Computed values

Within PBEsol on r2SCAN geometries, Te-site S at the (111) ISF in cadmium telluride (F-43m, no. 216) (defect charge of 0) (remark: not checked against measurements) is found to have an E_seg at the site nearest the fault plane, negative for binding of 0.000 eV and an E_seg at the most stable site near the fault, negative for binding of -0.002 eV.

Within HSE06 on r2SCAN geometries (VASP), Li_i at a (4,1)-type SF on the (0001) plane in silicon carbide (P6₃mc, no. 186) (4H polytype, Zhdanov notation read towards the Si face, charge state +1) (remark: not checked against measurements; uncertain by about 0.005 eV from the potential step across the fault) is found to have an energy of segregation from the guest's lower-energy side of the polar fault to its preferred site within or next to the fault (negative when bound) of 0.009 eV.

Ge-site Sn at the (111) ISF in germanium (Fd-3m, no. 227) (defect charge of 0) was studied in PBEsol on rescaled r2SCAN geometries (VASP) (remark: not checked against measurements), where its E_seg at the site nearest the fault plane, negative for binding equals -0.041 eV.

B-site Zn at the (111) ISF in boron nitride (F-43m, no. 216) (defect charge of -1) was studied in PBEsol on r2SCAN geometries (remark: not checked against measurements), where its dopant segregation energy at the site closest to the fault plane, taken from the side of the polar fault with the lower dopant energy, negative values meaning segregation is favored equals -0.247 eV.

a single Mo-for-Co substitution 3.0 Å under the mixed Co–Si termination of CoSi(100) was studied in RPBE on rescaled rev-vdW-DF2 geometries (remark: the same calculation in rev-vdW-DF2 missed its lab check on pure metals), where its seg. energy (ref. like site at depth 4.3 Å, negative favors this site) equals -0.20 eV.

F on N's site at the top of the slip by 1/2[1-10] on (110) in TiN (Fm-3m) was studied in PBEsol on r2SCAN geometries (remark: not checked against measurements; the reference site may not be converged), where its E_seg at the site nearest the fault plane, negative for binding equals -0.682 eV.

Substitutional B solute on the Ga site at the (0001) growth fault (I1) in gallium(III) nitride (P6₃mc, no. 186) (defect charge of 0) was studied in HSE06 on r2SCAN geometries (remark: not checked against measurements), where its E_seg at the site nearest the fault plane, negative for binding equals -0.004 eV.

Within rev-vdW-DF2, a single B-for-Ta substitution 1.2 Å under the terminating Si plane of TaSi₂(10-12) (B does not stay on-site when relaxed) (remark: this method missed its lab check on pure metals; metastable, as the impurity lies over 1 eV lower away from the site; reference state: metastable, as the impurity lies lower away from the site) is found to have a seg. energy (ref. like site at depth 4.2 Å, negative favors this site) of -1.33 eV.

Substitutional Al on the Ti site at a stacking fault on the (001) plane in titanium disilicide (Fddd, no. 70) (1/4[110] shift, indexed in the cell with c > a > b) was studied in RPBE on r2SCAN geometries (remark: not checked against measurements), where its E_seg at the site nearest the fault plane, negative for binding equals -0.175 eV.

Hf in place of one Si atom 1.5 Å below the Si-terminated IrSi(011) surface (axes b < a < c) was studied in r2SCAN+rVV10 on rescaled rev-vdW-DF2 geometries (remark: the same calculation in rev-vdW-DF2 missed its lab check on pure metals; a whole plane shifted sideways, so it may depend on the slab's size; reference state: a whole plane shifted sideways, so it may depend on the slab's size), where its seg. energy (ref. like site at depth 4.5 Å, negative favors this site) equals 0.19 eV.

Within r2SCAN, Ni on Ru's site at the coherent twin boundary on (10-12) in Ru (P63/mmc) (remark: not checked against measurements; the reference site may not be converged) is found to have a segregation energy at the smaller site in the fault plane (negative = bound) of -0.480 eV.

Within PBEsol on r2SCAN geometries, Cu on Al's site at the superlattice intrinsic stacking fault on (111) in Al3Sc (Pm-3m) (with a shift of 1/3[-1-12]) (remark: not checked against measurements) is found to have an E_seg at the site nearest the fault plane, negative for binding of -0.137 eV.

Within PBEsol on rescaled r2SCAN geometries (VASP), He in an interstitial site at the intrinsic (111) stacking fault in indium(III) phosphide (F-43m, no. 216) (defect charge of 0) (remark: not checked against measurements) is found to have a defect–fault interaction energy at the energetically preferred fault site, negative if attractive of -0.167 eV.

Scandium on a niobium site at a coherent twin boundary (CTB) on (112) in niobium metal (Im-3m, no. 229) (after in-plane rigid-body translation from the ideal configuration) was studied in PBEsol on r2SCAN geometries (remark: not checked against measurements; the reference site may not be converged), where its E_seg at the site nearest the fault plane, negative for binding equals -0.174 eV.

Within RPBE on r2SCAN geometries, Sn on Mo's site at the top of the slip by 1/2[11-1] on (112) in Mo (Im-3m) (remark: not checked against measurements) is found to have an E_seg at the site nearest the fault plane, negative for binding of -0.777 eV.

Within r2SCAN, Ru-site Mn at the (110) generalized stacking fault, at the energy maximum along the [001] slip path, in ruthenium aluminide (Pm-3m, no. 221) (remark: not checked against measurements; this method probably overstates the magnetism; the straight path's top, though a path that relaxes sideways is lower) is found to have an E_seg at the site nearest the fault plane, negative for binding of 0.162 eV and an E_seg at the most stable site near the fault, negative for binding of -0.108 eV.